First-principles data

At the LDA level, tetragonal ordered Ta0.5Nb0.5Co2Al [#123] (remark: doubtful: it includes the strain energy of another functional's geometry) shows an energy of mixing from NbCo2Al and TaCo2Al in the Fm-3m structure of -0.135 meV/atom. According to LAK, cubic ordered Ta0.25Nb0.75Co2Al [#221] (remark: doubtful: it includes the strain energy of another functional's geometry) has an energy of mixing from NbCo2Al and TaCo2Al in the Fm-3m structure of -0.121 meV/atom.